First-principles data

formula, symmetry, theory, remark, specific surface energy [J/m^2]
Mg9Zn10SnTe20(110) surface, No. 82, DFT-r2SCAN, perhaps lowered by a distortion, 0.4
LaCuOSe(001) surface, No. 129, DFT-r2SCAN, -, 0.7